Formula	Case	Functional	Remark	Result
hydroxylated monoclinic HfO$_{2}$(001) surface (7.6 bridging OH/nm²)	O atom (bonded to C; accepting an H bond from O) of intact adsorbed CO2, at a coverage of 0.95/nm²	r2SCAN on r2SCAN+rVV10 geometries	a bond of the surface opens	O Bader charge (ground state) -1.22 e; Bader charge on O in the core-hole state, including the charge of the hole -0.68 e; number of electrons gained by the adsorbate on core-hole formation from Bader analysis, which overestimates the charge transfer 0.36
α-cristobalite SiO$_{2}$(101) slab with 4.9 single Si–OH groups per square nanometer of surface	reaction O-BEt2* + NH3 → O-BEt(NH2)* + C2H6 (co-reactant's ligand exchange; following O-H* + BEt3 → O-BEt2* + C2H6; the grafted B is bonded to one O of the surface), 1.63 nm² supercell	transition-state theory on HSE06-D3(BJ)//r2SCAN+rVV10 with a CCSD(T) cluster correction	r2SCAN+rVV10 missed its lab check on barriers	decadic logarithm of the unimolecular rate constant (s⁻¹) for reaction of the adsorbed complex at 300 °C -2.7; decadic logarithm of the unimolecular rate constant (s⁻¹) for reaction of the adsorbed complex at 400 °C -0.5